First-principles data

Q: What does HLE17 give for a neutral Co vacancy defect in CoAl₅ (space group I4/mcm, No. 140) (24 atoms/cell)?
A: The density of states within about 0.4 eV of the Fermi energy is 0.356 states/eV per atom.

Task: estimate the r²SCAN result for Zn incorporated on the In sublattice in Fr₂ScInBr₆ (space group Fm-3m, No. 225) (site fraction 1/4).
Answer: unit-cell edge length a 11.47 angstrom, doped-site bond distance d_avg, averaged over the 6 nearest neighbours 3.004 angstrom and relative change in volume per atom -2.891 %

Task: estimate the LDA result for a neutral H interstitial in Mg2Cd2S3Se (space group Cmmm) (32-atom cell, from the pure elements) (remark: doubtful: it includes the strain energy of another functional's geometry).
Answer: formation energy E_f 0.58 eV

Q: What does HSE06 give for a (001) slab of Ru₂Co₃ (~13 Å thick ({110} of the parent cubic lattice))?
A: The net spin moment is 1.71 μB per atom.

Task: estimate the r²SCAN result for the (010) face of CoNi₅ (space group Cmmm, No. 65) (10.4 Å slab).
Answer: work function 4.78 eV

Q: What does r2SCAN+rVV10 give for a neutral Se-on-Br antisite in a sheet of PtSe2Br2 (20-atom cell, from the pure elements) (remark: doubtful: it includes the strain energy of another functional's geometry)?
A: The formation energy E_f is 1.57 eV.

Q: What does PBEsol give for Co incorporated on the Ni sublattice (site 3 of 4) in MnFe₄PdNi₄ (space group P4mm, No. 99) (Co doping level: 12.5%)?
A: The unit-cell edge length a is 2.557 angstrom, the unit-cell parameter c is 17.51 angstrom, the doped-site bond distance d_avg, averaged over the 12 nearest neighbours is 2.492 angstrom and the relative change in volume per atom is 0.186 %.

Q: What does r²SCAN give for W incorporated on the Mn sublattice in MnB₂ (space group P6/mmm, No. 191) (site fraction 1/8) (remark: not the ground state)?
A: The density of states within about 0.4 eV of the Fermi energy is 0.339 states/eV per atom, the spin polarization near EF is 43.00 %, the total spin magnetic moment of the cell is 22.26 μB and the largest on-site spin moment is 3.323 μB.

Task: estimate the HISS result for the (11-20) face of Cr₂TaNbC₄ (space group R-3m, No. 166) (4.6 Å slab) (remark: doubtful).
Answer: work function 4.35 eV

Task: estimate the PBEsol result for Ga incorporated on the Ge sublattice (next to 3 In) in Ba₃In₂Ge₄ (space group C2/m, No. 12) (site fraction 1/12).
Answer: substitutional energy 0.31 eV

Q: What does PBEsol give for Cr₂In₄Se₇S (space group Cm, No. 8)?
A: The net spin moment is 0.47 μB per atom.

Q: What does r2SCAN+D3(BJ)-ATM give for the (001) face of HfTi₂GeO₈ (space group Immm, No. 71) (9.8 Å slab)?
A: The calculated E_gap is 1.83 eV.

Task: estimate the HSE06 result for the (001) surface of Hf2CuGe2 (space group C2/m) (8.6 Å film).
Answer: work function 3.90 eV

Task: estimate the mTASK result for Mg₃BN₃ (space group P4/mmm, No. 123).
Answer: calculated largest eigenvalue gap in the neighborhood of the Fermi level 1.674 eV and calculated energy separation between the highest filled and lowest empty states 1.674 eV

Task: estimate the TPSS result for the (001) face of Ge₂Si (space group P2₁, No. 4) (H-capped slab of thickness 11.7 Å).
Answer: IP 4.95 eV

Task: estimate the GAM result for As substituting for S (next to 2 Hg and 2 Zn) in HgZn2S3 (space group Cm) (1 in 15).
Answer: total spin magnetic moment of the cell 0.999 μB and largest on-site spin moment 0.218 μB

Task: estimate the OFR2 result for the (100) face of D1a MoNi₄ (11.3 Å slab).
Answer: work function 4.73 eV

Task: estimate the PBEsol result for the (110) face of MgNb₂Rh₃ (space group P4/mmm, No. 123) (6.2 Å slab).
Answer: calculated E_gap 0.00 eV

Q: What does PBEsol give for the (100) face of ordered SnS₀.₂Se₀.₈ (space group I4/mmm, No. 139) (4.2 Å slab)?
A: The specific surface energy is 0.22 J/m^2.

Task: estimate the r2SCAN+SOC result for the (11-20) face of CaIrGaAl (space group R3m, No. 160) (4.3 Å slab).
Answer: density of states within about 0.2 eV of the Fermi energy 0.520 states/eV per atom

Task: estimate the r²SCAN result for the (100) face of ordered GaP₀.₆As₀.₄ (space group C2, No. 5) (8.7 Å slab).
Answer: ⟨dNN⟩ 2.423 angstrom, slab thickness between the outermost nuclei 7.741 angstrom and minimum interatomic distance 2.344 angstrom

Q: What does LDA give for Bi incorporated on the Sb sublattice (site 1 of 2) in Zr₂TiNi₄Sb₄ (space group I-42m, No. 121) (site fraction 1/12) (remark: doubtful: it includes the strain energy of another functional's geometry)?
A: The substitutional energy is 0.72 eV.

Q: What does PBEsol+D3 give for the (100) face of LiSrBi (space group P4/nmm, No. 129) (7.2 Å slab)?
A: The electron affinity (EA) is 2.61 eV.

Task: estimate the SOGGA result for Te incorporated on the Se sublattice (5-fold site) in SrLuCuSe₃ (space group Cmcm, No. 63) (site fraction 1/18) (remark: doubtful: it includes the strain energy of another functional's geometry).
Answer: substitutional energy 0.83 eV